SiGe5N8 (Pm)
functional: PBEsol
volume: 12.0 Å^3/atom